First-principles data

Within PBE0-D3(BJ)/SMD//B3LYP-D4, oxidation of the Si-Si bond of SiH2F-SiH3 (Si cluster model) by peracetic acid(aq) with HF(aq) (3 additional explicit water molecules, 1 M preassociated etchant, stepwise oxidation) (remark: this method missed its lab check) is found to have a Gibbs free energy of association of the separated reactants into the reactant complex at 25 °C of 18.6 kJ/mol, a ΔG(INT) vs. separated reactants (adduct, 25 °C) of 33.6 kJ/mol, a ΔG(isolated reactants → TS2) at 25 °C (Si-O formation, Si-Si and O-O cleavage and 3 H transfers in TS2) of 62.7 kJ/mol and a relative free energy of the product complex (PC) at 25 °C, with the sum of the isolated reactants set to zero of -493.0 kJ/mol.